compound	symmetry	system	theory	remark	result
Ba2MgSn6	P-3m1	-	v2-sregTM	doubtful	near-Fermi-level density of states (DOS, window half-width ≈ 0.2 eV) 0.447 states/eV per atom
(100) tetragonal RuRh$_2$Pt surface	I4/mmm	3.8 Å thin film	HISS+SOC	-	near-Fermi-level density of states (DOS, window half-width ≈ 0.2 eV) 0.784 states/eV per atom
(110) cubic AuZnGe surface	F-43m	4.3 Å thin film	PBEsol	doubtful	near-Fermi-level density of states (DOS, window half-width ≈ 0.2 eV) 0.398 states/eV per atom
(110) cubic ZrPtIn surface	F-43m	6.7 Å thin film	SG4	-	near-Fermi-level density of states (DOS, window half-width ≈ 0.2 eV) 1.293 states/eV per atom
La4PdAg3	P4/mmm	(110) surface, 5.3 Å film	r2SCAN	-	near-Fermi-level density of states (DOS, window half-width ≈ 0.2 eV) 1.274 states/eV per atom
(11-20) trigonal BaLaAu$_2$Sn$_2$ surface	P-3m1	9.6 Å thin film	r2SCAN	-	near-Fermi-level density of states (DOS, window half-width ≈ 0.2 eV) 0.421 states/eV per atom
(100) tetragonal BaCuSn surface	P4/nmm	4.7 Å thin film	LDA	doubtful	near-Fermi-level density of states (DOS, window half-width ≈ 0.2 eV) 0.620 states/eV per atom
hexagonal SrPtZn	P6$_3$/mmc	-	r2SCAN	-	near-Fermi-level density of states (DOS, window half-width ≈ 0.2 eV) 0.370 states/eV per atom
Hf$_2$Pt$_3$Pd	-	(110)-cut slab, approximately 7 Å thick, with Rh on the outermost Pd sites	PBEsol	-	near-Fermi-level density of states (DOS, window half-width ≈ 0.2 eV) 0.778 states/eV per atom
(101) tetragonal Fe$_5$Ir surface	P4/mmm	10.7 Å thin film	r2SCAN	-	near-Fermi-level density of states (DOS, window half-width ≈ 0.2 eV) 0.563 states/eV per atom; spin polarization around the Fermi energy -41.97 %; highest spin magnetic moment among all atomic sites 3.304 Bohr magnetons
(100) orthorhombic SrMgPd surface	Pnma	11.3 Å thin film	r2SCAN	-	near-Fermi-level density of states (DOS, window half-width ≈ 0.2 eV) 0.495 states/eV per atom
W7Cr6	R-3m	(10-11) surface, 4.1 Å film	r2SCAN	-	near-Fermi-level density of states (DOS, window half-width ≈ 0.2 eV) 1.122 states/eV per atom; spin polarization around the Fermi energy 16.47 %; highest spin magnetic moment among all atomic sites 3.216 Bohr magnetons
(110) cubic ZrRuNiIn surface	F-43m	9.0 Å thin film	HSE06	-	near-Fermi-level density of states (DOS, window half-width ≈ 0.2 eV) 0.395 states/eV per atom
(110) tetragonal Ru$_2$RhPt surface	P4mm	3.8 Å thin film	r2SCAN	-	near-Fermi-level density of states (DOS, window half-width ≈ 0.2 eV) 1.449 states/eV per atom
YFe6Si6	P6/mmm	(10-11) surface, 3.7 Å film	r2SCAN	-	near-Fermi-level density of states (DOS, window half-width ≈ 0.2 eV) 0.413 states/eV per atom; spin polarization around the Fermi energy -17.13 %; highest spin magnetic moment among all atomic sites 2.723 Bohr magnetons
(101) tetragonal MoPt surface	P4/mmm	6.8 Å thin film	PBEsol	-	near-Fermi-level density of states (DOS, window half-width ≈ 0.2 eV) 1.123 states/eV per atom
(110) cubic CrRuIrGa surface	F-43m	4.2 Å thin film	BEEF-vdW	not the ground state; doubtful	near-Fermi-level density of states (DOS, window half-width ≈ 0.2 eV) 1.022 states/eV per atom
monoclinic CaNi$_2$In$_2$	C2/m	-	LDA	-	near-Fermi-level density of states (DOS, window half-width ≈ 0.2 eV) 0.639 states/eV per atom
(100) monoclinic Fe$_5$Co$_4$Ge surface	C2/m	11.5 Å thin film	PBEsol	-	near-Fermi-level density of states (DOS, window half-width ≈ 0.2 eV) 0.741 states/eV per atom; spin polarization around the Fermi energy -38.30 %; highest spin magnetic moment among all atomic sites 2.911 Bohr magnetons
(110) tetragonal Pt$_4$Pd$_4$Bi surface	I4/mmm	12.0 Å thin film	r2SCAN	-	near-Fermi-level density of states (DOS, window half-width ≈ 0.2 eV) 1.016 states/eV per atom
hexagonal La$_2$PdNiSb$_2$	P-6m2	-	vdW-DF2	-	near-Fermi-level density of states (DOS, window half-width ≈ 0.2 eV) 0.472 states/eV per atom
(111) cubic Ti$_6$Al$_2$C surface	Fm-3m	4.7 Å thin film	HSE06	-	near-Fermi-level density of states (DOS, window half-width ≈ 0.2 eV) 0.313 states/eV per atom; spin polarization around the Fermi energy 11.95 %; highest spin magnetic moment among all atomic sites 0.707 Bohr magnetons
orthorhombic Ti$_3$PN	Cmcm	-	r2SCAN	-	near-Fermi-level density of states (DOS, window half-width ≈ 0.2 eV) 0.411 states/eV per atom
hexagonal ScPtNiGa	P6$_3$mc	-	HISS+SOC	-	near-Fermi-level density of states (DOS, window half-width ≈ 0.2 eV) 0.493 states/eV per atom